Calculated properties

crystal; case; functional; remark; result
hydrogen interstitial close to the amorphous HfO2/amorphous In3GaZn2O8 interface; 3.0 Å into the amorphous In3GaZn2O8 from interface 1, bonded to 1 O at charge +1, bonded to 1 Ga + 1 In at charge -1; TASK; "one site in one model; a metastable level in HSE06; the glass itself may hold the carrier; the same calculation in HSE06 missed its lab check"; defect level (0/-1) above EV of a-In3GaZn2O8 0.23 eV
O vacancy in the vicinity of the a-In3GaZn2O8/a-Al2O3 interface; 1.1 Å into the amorphous In3GaZn2O8 from interface 1, at a site bonded to 1 Ga + 1 In + 1 Zn; TASK; "one site in one model; one charge is only metastable; the glass itself may hold the carrier; includes a wider rearrangement of the stack; not converged with the cell's size; a lower structure may be missing; the same calculation in HSE06 missed its lab check"; "defect level (+2/+1) above EV of a-In3GaZn2O8 2.21 eV; defect level (+2/0) above EV of a-In3GaZn2O8 2.12 eV"